{"compound": "CaSbO₃", "space_group": "No. 146", "method": "G0W0@r2SCAN, before the exciton", "calculated fundamental gap from G0W0 without electron–hole interaction [eV]": 3.64}
{"compound": "CeCu₂Ge₂", "space_group": "No. 139", "method": "DFT-r2SCAN", "ρ [g/cc]": 7.80, "E_hull (compound itself excluded from the hull) [meV per atom]": -73, "cohesive energy (E_coh) [eV atom⁻¹]": 4.47, "density of states at the Fermi level [per eV per atom]": 0.31}
{"compound": "VNi₁₂Ge₃", "space_group": "No. 229", "method": "DFT-r2SCAN", "calculated band-gap energy [eV]": 0.00}
{"compound": "thiospinel ZnCo₂S₄", "method": "DFT-r2SCAN", "heat of formation [eV atom⁻¹]": -0.65}
{"compound": "rock salt SrO", "space_group": "No. 225", "system": "Hᵢ", "method": "r2SCAN, against HSE06's band edges", "EC − ED [eV]": 1.42, "EA − EV [eV]": 3.38, "distance of the deepest charge transition level from the closer band edge [eV]": 1.42, "E_f(H_i⁺) at the VBM referenced to H₂(g) [eV]": -1.28}
{"compound": "Al₂CS", "space_group": "No. 122", "system": "P_S", "method": "r2SCAN, against HSE06's band edges", "EC − ED [eV]": 2.50}
{"compound": "Mg₂AgAl", "space_group": "No. 63", "method": "DFT-r2SCAN", "magnetization M [Bohr magnetons per atom]": 0.00}
{"compound": "TmY₃Bi₈Ta₄O₂₈", "space_group": "No. 10", "method": "DFT-r2SCAN", "remark": "4f levels left out", "calculated SOC-corrected band gap [eV]": 2.43}
{"compound": "BaRhAs", "space_group": "No. 198", "method": "DFT-r2SCAN", "heat of formation [eV atom⁻¹]": -1.03}
{"compound": "V₂SnC MAX phase", "space_group": "No. 194", "system": "spin-restricted", "method": "DFT-r2SCAN", "heat of formation [eV atom⁻¹]": -0.38}
{"compound": "1:2 ordered perovskite Ba₃MgTa₂O₉", "method": "G0W0@r2SCAN", "offset of the lowest direct bandgap above the fundamental bandgap in one-shot GW before excitonic corrections [eV]": 0.25}
{"compound": "ordered Hg₀.₂₅Zn₀.₇₅Se", "space_group": "No. 31", "system": "As_Se", "method": "r2SCAN+rVV10, against HSE06's band edges", "distance of the deepest charge transition level from the closer band edge [eV]": 0.39, "EA − EV [eV]": 0.39}
{"compound": "YNiSn(201)", "space_group": "No. 62", "system": "spin-restricted", "method": "DFT-r2SCAN", "surface energy [J m-2]": 1.31}
{"compound": "BaYIn₂", "space_group": "No. 123", "method": "r2SCAN+rVV10", "heat of formation [eV atom⁻¹]": -0.59}
{"compound": "CuPt-ordered GaAs₀.₅P₀.₅(112̄6)", "space_group": "No. 160", "method": "DFT-r2SCAN", "surface energy [J m-2]": 0.96}
{"compound": "IrSbTe", "space_group": "No. 198", "system": "neutral v_Te", "method": "r2SCAN+rVV10", "change in net magnetic moment per vacancy [μ_B]": 0.00}
{"compound": "Mg₂Ni₄C", "space_group": "No. 141", "method": "DFT-PBEsol", "average volume per atom [Å³/atom]": 11.5}
{"compound": "CrIr₃", "space_group": "No. 221", "method": "r2SCAN, from the Fermi surface", "⟨ωp⟩ [eV]": 7.48}
{"compound": "Ni₂AlO₂(BO₃)", "space_group": "No. 55", "method": "r2SCAN+U", "highest magnetic moment on any atom [μ_B]": 1.69, "saturation magnetisation μ_0M_s [T]": 0.00, "E(lowest non-FM order) − E(FM) [meV per magnetic atom]": -6}
{"compound": "Nb₅GaSn₂(210)", "space_group": "No. 140", "method": "DFT-r2SCAN", "surface energy [J m-2]": 2.03}
{"compound": "Ca₅MnO₆", "space_group": "No. 12", "method": "DFT-HSE06", "average volume per atom [Å³/atom]": 13.3}
{"compound": "Ru3Ge7", "space_group": "Im-3m", "system": "(111) surface", "method": "DFT-r2SCAN", "E_ads of H₂O (r2SCAN) [eV]": -0.51, "E_ads of NH₃ (r2SCAN) [eV]": -0.90, "H₂O adsorption energy minus NH₃ adsorption energy with the r2SCAN meta-GGA functional [eV]": 0.39}
{"compound": "Y₃C₂", "space_group": "No. 70", "method": "r2SCAN+rVV10", "remark": "the magnetic order is undecided", "magnetization M [Bohr magnetons per atom]": 0.20}
{"compound": "Zr2ZnAs", "space_group": "P21/m", "system": "(012) surface", "method": "DFT-r2SCAN", "surface energy [J m-2]": 1.50}